Crystal & Symmetry & Functional & Result \\
\hline
Mg₃PtSn & C2/m & DFT (r2SCAN) & average QTAIM charge of Mg 1.51 e; average QTAIM charge of Pt -2.90 e; average QTAIM charge of Sn -1.64 e \\
NpGe3 & Pm-3m & DFT (r2SCAN) & average QTAIM charge of Np 1.28 e; average QTAIM charge of Ge -0.43 e \\
SrBi₂InO₆ & R3 & DFT (r2SCAN) & average QTAIM charge of Sr 1.62 e; average QTAIM charge of Bi 2.02 e; average QTAIM charge of In 1.93 e; average QTAIM charge of O -1.27 e \\
NiTe2 & Pa-3 & DFT (r2SCAN) & average QTAIM charge of Ni 0.25 e; average QTAIM charge of Te -0.13 e \\
Ti₃TaSn₂C₂ & P3m1 & DFT (r2SCAN) & average QTAIM charge of Ti 1.49 e; average QTAIM charge of Ta 1.32 e; average QTAIM charge of Sn -0.82 e; average QTAIM charge of C -2.08 e \\
C₈H₅ClIN₃ & Pna2₁ & r2SCAN+rVV10 & average QTAIM charge of C 0.16 e; average QTAIM charge of H 0.10 e; average QTAIM charge of N -0.60 e; average QTAIM charge of I 0.26 e; average QTAIM charge of Cl -0.26 e \\
BaPdSi₄ & C2/m & DFT (r2SCAN) & average QTAIM charge of Ba 1.23 e; average QTAIM charge of Pd -0.78 e; average QTAIM charge of Si -0.11 e \\
FeNi₅Pd₂ & I4/mmm & DFT (r2SCAN) & average QTAIM charge of Fe 0.53 e; average QTAIM charge of Ni -0.01 e; average QTAIM charge of Pd -0.25 e \\
RbNaBeCl₄ & P2₁/m & r2SCAN+rVV10 & average QTAIM charge of Rb 0.88 e; average QTAIM charge of Na 0.89 e; average QTAIM charge of Be 1.72 e; average QTAIM charge of Cl -0.87 e \\
LiTlGa₂Cl₈ & R3̄ & r2SCAN+rVV10 & average QTAIM charge of Li 0.92 e; average QTAIM charge of Tl 0.82 e; average QTAIM charge of Ga 1.65 e; average QTAIM charge of Cl -0.63 e \\
CaPd₂F₁₁ & I4/mcm & DFT (r2SCAN) & average QTAIM charge of Ca 1.75 e; average QTAIM charge of Pd 2.02 e; average QTAIM charge of F -0.53 e \\
CrZn₂Al₈ & C2/m & DFT (r2SCAN) & average QTAIM charge of Cr -0.14 e; average QTAIM charge of Zn -0.57 e; average QTAIM charge of Al 0.16 e \\